First-principles data

compound, space group, method, transverse sound velocity v_t of the polycrystalline aggregate [km/s], θ_D from elastic constants [K]
AlCoMn, No. 129, DFT (PBEsol), 4.189, 618.2